DFT results

| crystal | symmetry | case | theory | remark | result |
|---|---|---|---|---|---|
| TiTaRe2 | Pmmm, #47 | - | revPBE | - | theoretical E_gap 0.00 eV |
| Li4MgPbO4 | C2/m, #12 | - | DFT-PBEsol | - | formation energy per atom -1.75 eV/atom |
| TaZrCN | P3m1 | -2.4% uniaxial strain along [1-100] | WC | - | average DOS within approximately ±0.2 eV of the Fermi level 0.691 states/eV per atom; Fermi-surface average of vF 3.064 10⁵ m/s |
| NbWS4 | - | sheet, +2.4% biaxial strain in its plane | DFT-PBEsol | - | lowest optical phonon frequency at Γ (imaginary shown as negative) 128.2 cm-1 |
| Cd4SbB3O10 | Cm, #8 | - | DFT-PBE | - | theoretical minimum direct band gap 2.719 eV |
| MgMn6Ga3As3 | P-6m2, #187 | +2.4% biaxial strain in the (0001) plane | DFT-PBEsol | - | net spin moment 1.00 μB/atom |
| rock-salt VN | Fm-3m | - | DFT (r2SCAN) | without LO-TO splitting | ω_max(Γ) 386 cm-1 |
| Ba2InNbO6 | P4/mmm | at 6 GPa | DFT-PBE | doubtful: the gap is so narrow that the bands may be crossed or inverted | theoretical E_gap 0.08 eV |